DFT results

m-HfO2, H(i)-Ti(Hf) associate, total spin moment of 0 μB in the -1 charge state and 1 μB in the -2 charge state, with a metastable structure in the -2 charge state; HSE06 (remark: one charge is never the lowest (negative U); the pair isn't bound at some charges; such barriers missed their lab check, and real ones can be far lower); classical electron capture barrier at charge -1 from the configuration coordinate diagram: 0.00 eV; ΔEb for e⁻ capture (Marcus), initial charge state -1: 0.00 eV